First-principles data

## YZnAsO (space group R-3m), neutral Y vacancy, 32-atom cell
DFT-r2SCAN results
remark: doubtful: the moment doesn't fit the electron count, so bands are partly filled on this k-mesh
total magnetization of the cell: 0.623 μ_B
maximum site-projected spin moment: 0.045 μ_B

## CaSO4 (space group P6422), V substituting for S, 1 in 6
r²SCAN+D3(BJ) results
total magnetization of the cell: 1 μ_B
maximum site-projected spin moment: 0.202 μ_B

## strontium tin oxide (space group Imma, No. 74), substitutional carbon on the oxygen site (3-fold site), 1/18 substitution
r²SCAN+D3(BJ) results
total magnetization of the cell: 2 μ_B
maximum site-projected spin moment: 1.243 μ_B

## Ti3VTe6 (space group R-3, No. 148), substitutional zirconium on the titanium site (6-fold site), 1/12 substitution
DFT-HSE06 results
remark: doubtful
total magnetization of the cell: 4.005 μ_B
maximum site-projected spin moment: 2.393 μ_B